Crystal & Space group & System & Method & Remark & Result & expt. \\
\hline
LaLuNa$_2$S$_4$ & C2/m & (010) slab, t$_{film}$ = 10.1 Å & GGA-PBEsol & doubtful: it includes the strain energy of another functional's geometry & surface energy σ 0.81 J/m^2 & - \\
BaO$_6$SrTi$_2$ & Amm2 & Nb$_\text{Ti}$ defect, 1 out of 8 & r²SCAN & doubtful & substitution energy E$_{sub}$ 1.20 eV & - \\
α-N$_4$Si$_3$ & P31c & - & GGA-PBE & doubtful: it includes the strain energy of another functional's geometry & ΔH$_f$ -1.10 eV/atom & formation enthalpy -828.9 kJ/mol (α) \\
C$_3$HfNZr$_3$ & C2/m & - & GGA-PBE & - & density of states within about 0.4 eV of the Fermi energy 0.202 states/eV per atom; E$_{mix}$ (ref. HfZr$_3$N$_4$ and HfZr$_3$C$_4$, both I4/mmm) -46.81 meV/atom & - \\
ε-GaSe & - & two-dimensional (2D) nanosheet, 1L & PBE+D3(BJ) & - & conduction band minimum below the vacuum level 3.80 eV & GaSe (phase not stated): electron affinity 3.35 eV \\
Au$_2$Ba & P6/mmm & - & GGA-PBE & - & average Fermi velocity 6.891 10⁵ m/s & - \\
BrC$_4$I$_3$Y$_4$ & - & two-dimensional (2D) nanosheet & GGA-PBEsol & doubtful & density of states within about 0.4 eV of the Fermi energy 0.242 states/eV per atom & - \\
2H-NbSe2 & P63/mmc & sheet, 3 layers & LDA (VWN) & - & density of states within about 0.2 eV of the Fermi energy 0.922 states/eV per atom & - \\
rock-salt CaO & Fm-3m & (001) surface, 9.7 Å film & LDA & - & conduction band minimum below the vacuum level 1.10 eV & CaO (Fm-3m): electron affinity 1 eV \\
Ga2PSb & Pmn21 & (100) surface, 4.1 Å film & GGA-PBE & - & surface energy σ 0.35 J/m^2 & - \\
Ge$_3$N$_8$Si$_3$ & Pm & V$_\text{Si}$[0] defect (site 2 of 3), 28-atom supercell & GGA-PBE & - & average outward displacement of the defect's nearest neighbors 0.077 Å; largest host-atom relaxation distance 0.198 Å & - \\
AsCNb$_2$ MAX phase & - & P$_\text{As}$ defect, 1 out of 8 & r²SCAN & - & lattice parameter a 3.339 Å; unit-cell parameter c 11.83 Å; ⟨d⟩ from the doped site to its 6 NNs 2.619 Å; lattice volume change on a per-atom basis -0.622 % & - \\
Mo$_2$S$_2$SeTe & Cm & two-dimensional (2D) nanosheet, 2 monolayers & HSE06@PBE & - & calculated energy band gap 0.88 eV & - \\
GeSi$_5$ & P2/m & N$_\text{Ge}$ defect, 1 out of 4 & GGA-PBEsol & - & lattice parameter a 6.596 Å; cell parameter along the b axis 3.799 Å; unit-cell parameter c 9.262 Å; ⟨d⟩ from the doped site to its 4 NNs 2.047 Å; lattice volume change on a per-atom basis -5.331 % & - \\
AsIn$_2$P & R3m & (11-20) slab, t$_{film}$ = 8.5 Å & MACE-MPA-0 (machine-learned potential) & - & surface energy σ 0.49 J/m^2 & - \\
ferroelectric LiNbO3 & R3c & (11-20) surface, 7.8 Å film & vdW-DF2 & doubtful: it includes the strain energy of another functional's geometry & surface energy σ 1.20 J/m^2 & - \\
MoO$_6$W & P4/n & N$_\text{O}$ defect (next to 1 Mo), 1 out of 24 & GGA-PBE & doubtful: the cells may differ in a second way, such as a distortion that only some of them made, so their differences needn't come from the stated change & substitution energy E$_{sub}$ 4.62 eV & - \\
Ge$_3$IrLa & I4mm & (100) slab, t$_{film}$ = 4.4 Å & optB88-vdW & doubtful: it includes the strain energy of another functional's geometry & surface energy σ 1.03 J/m^2 & - \\
C$_4$MoSi$_3$ & P3m1 & (11-20) slab, t$_{film}$ = 4.7 Å & GGA-PBE & - & density of states within about 0.2 eV of the Fermi energy 0.292 states/eV per atom & - \\
Si-II & - & (001) slab, t$_{film}$ = 8.6 Å & CHGNet 0.3.0 (machine-learned potential) & - & surface energy σ 0.39 J/m^2 & Si (Fd-3m): surface energy 1.23 J/m² ({111} implied) \\
MnZn & Pm-3m & (110) slab, t$_{film}$ = 8.3 Å & GGA-PBEsol & - & average nearest-neighbor distance ⟨d$_{NN}$⟩ 2.564 Å; distance between the top and bottom atomic planes of the slab 6.715 Å; shortest nearest-neighbor distance 2.558 Å & - \\
MoSSe & P-3m1 & two-dimensional (2D) nanosheet, 1L & SCAN & doubtful & valence band maximum below the vacuum level 5.45 eV & - \\
Ba$_2$BiCl$_2$O$_4$Sb & Amm2 & - & MACE-MPA-0 (machine-learned potential) & - & isotropic aggregate V$_S$ 1.752 km/s; Debye temperature from elastic constants 205.6 K & - \\
In$_2$GaAlSb$_4$ & I$\bar{4}$2m, #121 & - & LDA & - & ΔH$_f$ -0.13 eV/atom & - \\